a free-standing (112) film of 8 cation layers cut from tetragonal (P42/nmc) HfO2, indexed on a 3.6 × 3.6 × 5.2 Å cell, with 1 × (O added as a peroxide) on each face per 36 Å² cell by one-shot HSE06 on r2SCAN+rVV10 orbitals and geometries (remark: this method missed its lab check; the k-mesh can miss a band edge) -> depth of the bulk valence band maximum below the higher of the two surface vacuum levels 9.33 eV, bulk-referenced ionization potential on the side with the lower vacuum level 8.27 eV
alpha-quartz SiO2 in P3221, C on O's site next to C on Si's site, charge +1, spin 1/2, about C1 symmetry, nucleus: Si with 4 O at 1.59 to 1.70 Å, 4.01 Å from the atom with the most spin by r2SCAN on HSE06 geometries (remark: the isotropic part lacks core polarization) -> ²⁹Si Fermi contact term -5.98 MHz, axial spin-dipolar term b of the ²⁹Si A-tensor (A∥ = a_iso + 2b) -0.85 MHz
amorphous-phase InGaZnO4, O atom (bonded to 2 In and 1 Ga; 2.77 Å from the defect) at interstitial H (charge -1; as H on metal; nearest metals Ga at 1.6 Å, Zn at 2.0 Å, Ga at 2.8 Å, In at 3.0 Å and Ga at 3.3 Å) by r²SCAN (remark: not checked against measurements; a learned potential made the glass; usually not the lowest form at this charge; includes a lasting rearrangement of the glass; without the cell's charged background, about 0.2 eV higher per unit of positive charge; with the core hole its sign may differ) -> O 1s binding energy shift in the initial-state approximation, relative to the O mean in the pristine film 0.10 eV, O 1s binding energy shift without final-state effects, relative to the same atom in the absence of the defect 0.27 eV
anatase TiO2 with 1 Dy for Ti and 1 F for O in 8 formula units, lowest arrangement found, stress-free, space group Cm by HSE06 on r2SCAN+rVV10 geometries (remark: not checked against measurements; the anatase cell is probably only metastable; 4f levels left out) -> calculated bandgap 3.66 eV